Computed values

- clean p(2×2)-reconstructed Si(100) surface with asymmetric dimers, band of the C-C stretch of CH3 bonded to C (mixed with the N-C stretch of CH2 bonded to C and N; N-C stretch of CH3 bonded to N; the 2nd highest in wavenumber of 3 such; one mode per cell) at the reacting site after the step Hf(NEtMe)4 → Hf(NEtMe)3* + NEtMe*, in-plane cell area of 1.2 nm²: rev-vdW-DF2 (remark: the product may have lower forms) harmonic frequency 978 cm⁻¹
- β-Si₃N₄(0001) with NH₂ and NH coverages of 6.0 and 6.0 nm⁻², band of the bend of NH bonded to Ru and Si (mixed with the bend of CH bonded to two C and Ru; the higher in wavenumber of 2 such; one mode per cell) at the reacting site after the step N-H* + RuCp2 → N-Ru(C5H5)* + CpH, in-plane cell area of 1.5 nm²: rev-vdW-DF2 (remark: such values missed their lab check in r2SCAN+rVV10; the product may have lower forms) harmonic frequency 1004 cm⁻¹